{"compound": "V2Mo3Cr4(10-10)", "space_group": "P-3m1, trigonal", "system": "10.9 Å film", "method": "DFT-HSE06", "remark": "doubtful: it includes the strain energy of another functional's geometry", "E_surf [J/m^2]": 3.49}
{"compound": "ordered Ta0.5Nb0.5WCo4", "space_group": "P3m1, trigonal", "system": "neutral Co monovacancy (site 2 of 4), 36-atom cell", "method": "DFT-r2SCAN", "average DOS within approximately ±0.4 eV of the Fermi level [states/eV per atom]": 1.044, "spin polarization ratio near the Fermi energy [%]": -28.61, "total spin moment per cell [Bohr magnetons]": 39.8, "largest single-site spin moment (m_max) [Bohr magnetons]": 1.752}